Sn3HfF10 (space group Pmmm), at 6 GPa by PET-OMAD-S (machine-learned potential) -> average volume per atom 12.5 Å3/atom